Calculated properties

Q: What does r2SCAN meta-GGA give for Zr3RhGa5 (space group P-62m)?
A: The rigidity modulus is 78.9 GPa, the modulus of elasticity is 199 GPa, the Poisson's ratio is 0.26, the calculated density is 7.79 g cm⁻³, the B is 136 GPa and the universal elastic anisotropy index is 0.39.

Task: estimate the r2SCAN meta-GGA result for SrMgPt2Zn (space group I-4m2).
Answer: rigidity modulus 30.1 GPa, modulus of elasticity 81.0 GPa, Poisson's ratio 0.35, calculated density 9.20 g cm⁻³, B 85.7 GPa and universal elastic anisotropy index 0.19

Q: What does r2SCAN meta-GGA give for Pt2Ca8Sb (space group C2/m)?
A: The rigidity modulus is 10.9 GPa, the modulus of elasticity is 29.6 GPa, the Poisson's ratio is 0.36, the calculated density is 4.11 g cm⁻³, the B is 34.0 GPa and the universal elastic anisotropy index is 6.8.

Q: What does r2SCAN meta-GGA give for Au6Mg5 (space group Immm)?
A: The rigidity modulus is 25.8 GPa, the modulus of elasticity is 70.5 GPa, the Poisson's ratio is 0.37, the calculated density is 10.9 g cm⁻³, the B is 88.4 GPa and the universal elastic anisotropy index is 0.64.

Q: What does r2SCAN meta-GGA give for GaNb4C2N (space group P-6m2)?
A: The rigidity modulus is 130 GPa, the modulus of elasticity is 327 GPa, the Poisson's ratio is 0.25, the calculated density is 7.71 g cm⁻³, the B is 221 GPa and the universal elastic anisotropy index is 0.11.

Task: estimate the r2SCAN meta-GGA result for GdCuSn (space group P63mc).
Answer: rigidity modulus 54.5 GPa, modulus of elasticity 134 GPa, Poisson's ratio 0.23, calculated density 8.56 g cm⁻³, B 80.3 GPa and universal elastic anisotropy index 0.24

Task: estimate the r2SCAN meta-GGA result for GaZnZrMg (space group Pmmm).
Answer: rigidity modulus 63.3 GPa, modulus of elasticity 154 GPa, Poisson's ratio 0.22, calculated density 5.87 g cm⁻³, B 91.0 GPa and universal elastic anisotropy index 0.43

Q: What does r²SCAN+U give for CeKO2 (space group R-3m)?
A: The rigidity modulus is 40.8 GPa, the modulus of elasticity is 103 GPa, the Poisson's ratio is 0.27, the calculated density is 4.87 g cm⁻³, the B is 70.4 GPa and the universal elastic anisotropy index is 0.68.

Task: estimate the r2SCAN meta-GGA result for Ir3NiY4 (space group Pmmm).
Answer: rigidity modulus 45.7 GPa, modulus of elasticity 122 GPa, Poisson's ratio 0.34, calculated density 10.4 g cm⁻³, B 125 GPa and universal elastic anisotropy index 0.22

In experiments on Na2SeO4 (Fddd), the density is 3213 kg/m³ (290 K).
Task: estimate the r2SCAN meta-GGA result for Na2SeO4 (sodium selenate) (space group Fddd).
Answer: rigidity modulus 22.7 GPa, modulus of elasticity 58.1 GPa, Poisson's ratio 0.28, calculated density 3.25 g cm⁻³, B 42.5 GPa and universal elastic anisotropy index 0.82

Q: What does r2SCAN meta-GGA give for NiVB3 (space group Cmcm)?
A: The rigidity modulus is 186 GPa, the modulus of elasticity is 460 GPa, the Poisson's ratio is 0.23, the calculated density is 6.02 g cm⁻³, the B is 285 GPa and the universal elastic anisotropy index is 0.13.

Task: estimate the r2SCAN meta-GGA result for Ga3Ru4Mn (space group I4/mmm).
Answer: rigidity modulus 115 GPa, modulus of elasticity 296 GPa, Poisson's ratio 0.28, calculated density 10.4 g cm⁻³, B 225 GPa and universal elastic anisotropy index 0.38

As measured, RbZn2HP2O8 (P-1) has a density of 3.253 g/cm³ (single crystal, 293 K, X-ray density, single-crystal X-ray diffraction).
Task: estimate the r2SCAN meta-GGA result for RbZn2HP2O8 (space group P-1).
Answer: rigidity modulus 16.2 GPa, modulus of elasticity 43.2 GPa, Poisson's ratio 0.33, calculated density 3.25 g cm⁻³, B 42.1 GPa and universal elastic anisotropy index 0.44

Task: estimate the r²SCAN+U result for SnCoZnF6 (space group P312).
Answer: rigidity modulus 22.6 GPa, modulus of elasticity 61.7 GPa, Poisson's ratio 0.37, calculated density 4.68 g cm⁻³, B 73.9 GPa and universal elastic anisotropy index 1.2

Task: estimate the r2SCAN meta-GGA result for ZrSr2BaO5 (space group Immm).
Answer: rigidity modulus 53.3 GPa, modulus of elasticity 138 GPa, Poisson's ratio 0.29, calculated density 5.38 g cm⁻³, B 109 GPa and universal elastic anisotropy index 1.4

Task: estimate the r2SCAN meta-GGA result for Zn6ZrMg2 (space group P6/mmm).
Answer: rigidity modulus 39.0 GPa, modulus of elasticity 100 GPa, Poisson's ratio 0.29, calculated density 5.90 g cm⁻³, B 77.9 GPa and universal elastic anisotropy index 0.46

Q: What does r2SCAN meta-GGA give for ZnRh2Ta (space group I4/mmm)?
A: The rigidity modulus is 94.1 GPa, the modulus of elasticity is 249 GPa, the Poisson's ratio is 0.33, the calculated density is 12.9 g cm⁻³, the B is 238 GPa and the universal elastic anisotropy index is 0.89.

Q: What does r2SCAN meta-GGA give for GaZn5Ni6 (space group P2/m)?
A: The rigidity modulus is 72.8 GPa, the modulus of elasticity is 191 GPa, the Poisson's ratio is 0.31, the calculated density is 8.92 g cm⁻³, the B is 172 GPa and the universal elastic anisotropy index is 1.9.

Task: estimate the r2SCAN meta-GGA result for Pd4La2Ge3As (space group P4mm).
Answer: rigidity modulus 44.4 GPa, modulus of elasticity 118 GPa, Poisson's ratio 0.33, calculated density 8.49 g cm⁻³, B 113 GPa and universal elastic anisotropy index 0.27

Task: estimate the r2SCAN meta-GGA result for Ca7Ba6 (space group R-3m).
Answer: rigidity modulus 7.8 GPa, modulus of elasticity 19.4 GPa, Poisson's ratio 0.24, calculated density 2.53 g cm⁻³, B 12.6 GPa and universal elastic anisotropy index 0.51

Task: estimate the r²SCAN+rVV10 result for CdCs3Br5 (space group I4/mcm).
Answer: rigidity modulus 7.7 GPa, modulus of elasticity 19.3 GPa, Poisson's ratio 0.26, calculated density 4.31 g cm⁻³, B 13.5 GPa and universal elastic anisotropy index 0.74

Task: estimate the r²SCAN+rVV10 result for C13H11BrN2O (space group P-1).
Answer: rigidity modulus 3.4 GPa, modulus of elasticity 9.4 GPa, Poisson's ratio 0.36, calculated density 1.75 g cm⁻³, B 10.6 GPa and universal elastic anisotropy index 9.1

Task: estimate the r2SCAN meta-GGA result for Pt4Rh2Mo (space group C2/m).
Answer: rigidity modulus 120 GPa, modulus of elasticity 315 GPa, Poisson's ratio 0.31, calculated density 17.4 g cm⁻³, B 279 GPa and universal elastic anisotropy index 0.32

Q: What does r2SCAN meta-GGA give for CaRhBN (space group P4/nmm)?
A: The rigidity modulus is 70.8 GPa, the modulus of elasticity is 183 GPa, the Poisson's ratio is 0.29, the calculated density is 5.37 g cm⁻³, the B is 149 GPa and the universal elastic anisotropy index is 0.75.

As measured, RbF (Fm-3m) has a shear modulus of 13 GPa (rocksalt), a Young's modulus of 33.35 GPa (NaCl structure, polycrystal, 298 K, Voigt-Reuss-Hill average of single-crystal constants, from single-crystal elastic constants), a Poisson's ratio of 0.299 (NaCl structure, polycrystal, 298 K, Voigt-Reuss-Hill average of single-crystal constants, from single-crystal elastic constants), a density of 3.8665 g/cm³ (NaCl structure) and a bulk modulus of 27.3 GPa (298 K).
Task: estimate the r2SCAN meta-GGA result for rock-salt rubidium fluoride.
Answer: rigidity modulus 14.1 GPa, modulus of elasticity 36.7 GPa, Poisson's ratio 0.30, calculated density 3.88 g cm⁻³, B 30.4 GPa and universal elastic anisotropy index 1.4

Task: estimate the r2SCAN meta-GGA result for Fe2LaAsN (space group Cmcm).
Answer: rigidity modulus 69.2 GPa, modulus of elasticity 175 GPa, Poisson's ratio 0.26, calculated density 7.29 g cm⁻³, B 122 GPa and universal elastic anisotropy index 0.32

Task: estimate the r2SCAN meta-GGA result for ScBiSbO6 (space group P-31c).
Answer: rigidity modulus 75.7 GPa, modulus of elasticity 194 GPa, Poisson's ratio 0.28, calculated density 6.73 g cm⁻³, B 144 GPa and universal elastic anisotropy index 0.37

Q: What does r2SCAN meta-GGA give for LaAuO2 (space group R-3m)?
A: The rigidity modulus is 19.6 GPa, the modulus of elasticity is 55.3 GPa, the Poisson's ratio is 0.41, the calculated density is 7.88 g cm⁻³, the B is 104 GPa and the universal elastic anisotropy index is 10.

Task: estimate the r2SCAN meta-GGA result for BiInPd2Zr2 (space group I-42d).
Answer: rigidity modulus 52.7 GPa, modulus of elasticity 138 GPa, Poisson's ratio 0.31, calculated density 9.02 g cm⁻³, B 118 GPa and universal elastic anisotropy index 0.08

Q: What does r2SCAN meta-GGA give for PtPd9Mg2 (space group P4/mmm)?
A: The rigidity modulus is 52.9 GPa, the modulus of elasticity is 143 GPa, the Poisson's ratio is 0.35, the calculated density is 11 g cm⁻³, the B is 163 GPa and the universal elastic anisotropy index is 1.1.

Q: What does r2SCAN meta-GGA give for Ni3MgCa2As4 (space group P-4m2)?
A: The rigidity modulus is 40.8 GPa, the modulus of elasticity is 107 GPa, the Poisson's ratio is 0.31, the calculated density is 5.54 g cm⁻³, the B is 91.0 GPa and the universal elastic anisotropy index is 0.16.

Task: estimate the r2SCAN meta-GGA result for Hf2NbGe (space group P4/mmm).
Answer: rigidity modulus 51.5 GPa, modulus of elasticity 137 GPa, Poisson's ratio 0.33, calculated density 11.5 g cm⁻³, B 135 GPa and universal elastic anisotropy index 0.96